RhZn5 (space group Immm) by the RPA on a reaction (on r²SCAN's orbitals) → ΔE_rxn (RPA) for loss of Zn(s) 0.02 eV per Zn atom